At the GGA-PBEsol level, Li2MgSe4Si (space group I-42m, no. 121) shows a median photon energy hν for optical transitions of 5.993 eV.

At the HSE level, Hf3O8Si (space group I-42m, no. 121) shows a mean atomic volume of 10.5 Å3/atom.

According to GFN1-xTB (tight binding), S2Zr (space group P63/mmc, no. 194) (remark: doubtful: it relaxed to a cell whose proportions differ from the given one's by over 8%) has a calculated minimum direct energy gap of 0.430 eV.

According to MACE-MPA-0+D3(BJ) (machine-learned potential), Au3NbSeTe3 (space group R3m, no. 160) has a heat of formation of -0.19 eV/atom.

At the HSE level, CdMoO6Te (space group P-421m, no. 113) (uniaxially strained by +3% along [110]) shows a calculated band gap of 4.27 eV. In experiments on unstrained CdMoO6Te (tetragonal, P-421m), the band gap is 3.59 eV.

At the LDA level, YNi2Pb (space group P63/mmc) (remark: doubtful: it includes the strain energy of another functional's geometry) shows a heat of formation of -0.36 eV/atom.

At the HSE level, Ge4HfV6Zr (space group Amm2, no. 38) (biaxial ε_∥ = -2.4%, (001) plane) shows a mean atomic volume of 14.7 Å3/atom.

According to PET-OMat-S (machine-learned potential), HfSnO4 (space group C2/m) has a mean atomic volume of 14.7 Å3/atom.